Compound, Case, Method, Remark, Initial-state O 1s core-level binding energy shift relative to the O average in the defect-free film [eV], "ΔEB(O 1s, initial state) with respect to the same site in the defect-free cell [eV]"
melt-quenched amorphous InGaZnO4 (quench rate 270 K/ps), "O atom (bonded to 4 Zn; 3.76 Å from the defect) at interstitial H (charge -1; as H on metal; nearest metals Zn at 1.7 Å, In at 1.8 Å, Zn at 2.9 Å, Ga at 3.2 Å and In at 3.4 Å)", DFT (r2SCAN), "not checked against measurements; a learned potential made the glass; usually not the lowest form at this charge; includes a lasting rearrangement of the glass; without the cell's charged background, about 0.2 eV higher per unit of positive charge; with the core hole its sign may differ", 0.48, 0.20